DFT results

adsorbate-free Ta(110), surface Ta atom (bonded to H and 10 Ta, and to B of the adsorbate; 0.1 Å above the adsorbate-free surface's top heavy atom; one of 3 alike) beside the adsorbed product of the step BH3 → BH2* + H*, θ = 0.81 nm⁻²; RPBE ΔSCF on r2SCAN+rVV10 geometries (remark: its lab check passed, but had no case like this; the product may have lower forms); EB(Ta 4f7/2) (EF = 0, calibrated to one experimental line) 21.91 eV; Ta 4f7/2 CLS relative to the substrate component 0.34 eV
TaN(100) (cubic, clean, distorted), surface Ta atom (bonded to 5 N, and to Cl of the adsorbate; 0.7 Å below the adsorbate-free surface's top heavy atom; one of 2 alike) beside intact adsorbed MoOCl4, θ = 0.65 nm⁻²; r2SCAN ΔSCF on r2SCAN+rVV10 geometries (remark: its lab check passed, but had no case like this; the thin slab distorts; the surface is metastable, as it has a lower form; partly dissociated, with a bond stretched by over 18%; the slab is probably too thin, so it may be 0.4 eV off; its calibration, in a metal, may not carry over; at best metastable, as a reacted form is lower); EB(Ta 4f7/2) (EF = 0, calibrated to one experimental line) 24.10 eV